{"compound": "CH3I adsorbed on Cu(111)", "method": "rev-vdW-DF2", "shortest bond from adsorbate I to surface Cu [Å]": 2.79, "C-H bond length within the adsorbate [Å]": 1.09, "C-I bond length within the adsorbate [Å]": 2.20}